Simulation summary

- GdP, (001) film, about 8 Å thick: DFT-PBEsol work function 3.9 eV
- Sr₂ScZrO₆ [P2₁/c, No. 14], Sr_{Sc}[0], 40-atom simulation cell: SOGGA DOS within ~0.4 eV of E_F 0.860 states/eV per atom
- La₆RhTe₂ [P-62m, No. 189]: DFT (r2SCAN) formation energy from the elements -1.0 eV/atom
- Y₁₅PbN₁₆ [Im-3m, No. 229]: hybrid DFT (HSE06) (remark: doubtful) largest local magnetic moment (spin contribution) 0.104 Bohr magnetons
- La₃ScO₆ [Amm2, No. 38]: hybrid DFT (HSE06) unit cell dimension a 3.892 Å, lattice parameter b 9.420 Å, c 8.515 Å
- ScPtNiSn [F-43m, No. 216], (110) surface plane, 9.0-Å-thick slab: r2SCAN+rVV10 DOS within ~0.2 eV of E_F 0.624 states/eV per atom
- WN2 [P6422], (11-20) surface, 9.7 Å film: DFT (r2SCAN) average distance from each atom to its closest neighbor 1.791 Å, slab thickness d between the centres of the outermost atoms 8.684 Å, closest atom–atom distance 1.722 Å
- Cs₂InBiI₆ [R-3, No. 148], (10-10) surface plane, 5.1-Å-thick slab: r2SCAN+D3(BJ) electron affinity χ 3.9 eV